First-principles data

compound, space group, system, method, result
ordered BeS0.5Se0.5, "P-4m2, No. 115", "S-site As (As_S), 6.25% As", GGA-PBEsol, net spin moment of the cell 0.997 μB; largest spin moment on one atom 0.203 μB
Ta4Ir, "I4/m, No. 87", "(1 0 0)-oriented surface, 10.7 Å film", GGA-PBEsol, work function 3.92 eV
RuNbO4, "P-42_1m, No. 113", "(0 0 1)-oriented surface, 11.5 Å film", GGA-PBEsol, surface energy 1.93 J/m²
Ni4ZnO5, -, "thin (001)-oriented layer, about 7 Å thick ({110} on the underlying cubic axes), with Mn for the outermost Ni", PBEsol+U, theoretical band gap 0.41 eV